Calculated properties

Y$_{2}$CoIn$_{8}$ (P4/mmm)
functional: r2SCAN meta-GGA
phonon contribution to the Helmholtz free energy (T = 50 K): 20 meV atom⁻¹
phonon contribution to the Helmholtz free energy (T = 100 K): 14 meV atom⁻¹
phonon contribution to the Helmholtz free energy (T = 200 K): -12 meV atom⁻¹
phonon contribution to the Helmholtz free energy (T = 298 K): -51 meV atom⁻¹
phonon contribution to the Helmholtz free energy (T = 600 K): -212 meV atom⁻¹
phonon contribution to the Helmholtz free energy (T = 1000 K): -486 meV atom⁻¹

CoSn(BO$_{3}$)$_{2}$ (R-3)
functional: r2SCAN+U
phonon contribution to the Helmholtz free energy (T = 50 K): 100 meV atom⁻¹
phonon contribution to the Helmholtz free energy (T = 100 K): 100 meV atom⁻¹
phonon contribution to the Helmholtz free energy (T = 200 K): 94 meV atom⁻¹
phonon contribution to the Helmholtz free energy (T = 298 K): 83 meV atom⁻¹
phonon contribution to the Helmholtz free energy (T = 600 K): 18 meV atom⁻¹
phonon contribution to the Helmholtz free energy (T = 1000 K): -118 meV atom⁻¹

potassium hexaiodorhenate (P2$_{1}$/c)
functional: r2SCAN+rVV10
phonon contribution to the Helmholtz free energy (T = 50 K): 13 meV atom⁻¹
phonon contribution to the Helmholtz free energy (T = 100 K): 3 meV atom⁻¹
phonon contribution to the Helmholtz free energy (T = 200 K): -32 meV atom⁻¹
phonon contribution to the Helmholtz free energy (T = 298 K): -79 meV atom⁻¹
phonon contribution to the Helmholtz free energy (T = 600 K): -269 meV atom⁻¹
phonon contribution to the Helmholtz free energy (T = 1000 K): -580 meV atom⁻¹

Zr$_{2}$Co$_{2}$In (P4/mbm)
functional: r2SCAN meta-GGA
phonon contribution to the Helmholtz free energy (T = 50 K): 29 meV atom⁻¹
phonon contribution to the Helmholtz free energy (T = 100 K): 25 meV atom⁻¹
phonon contribution to the Helmholtz free energy (T = 200 K): 6 meV atom⁻¹
phonon contribution to the Helmholtz free energy (T = 298 K): -24 meV atom⁻¹
phonon contribution to the Helmholtz free energy (T = 600 K): -160 meV atom⁻¹
phonon contribution to the Helmholtz free energy (T = 1000 K): -401 meV atom⁻¹